DFT results

LDA predicts that monoclinic Ge<sub>2</sub>Sb<sub>4</sub>Si in #11 has a density of states within about 0.4 eV of the Fermi level of 0.339 states/eV per atom.